With PBE+D3(BJ), we obtain for orthorhombic silicon disulfide (uniaxially strained by -2.25% along [010], zero transverse strain) a hole mass (harmonic mean over directions) of 1.429 m_e, an energy relative to the unstrained cell of 0.789 meV/atom and a uniaxial stress, positive in tension of -0.365 GPa.
Calculations on tetragonal SnMg₂SiN₄ (#82) (ε_biax = +2% in the (001) plane, all other strains zero) with GGA-PBEsol yield a hole mass (harmonic mean over directions) of 1.043 m_e, an energy relative to the unstrained cell of 9.306 meV/atom and a mean in-plane stress, positive in tension of 6.051 GPa.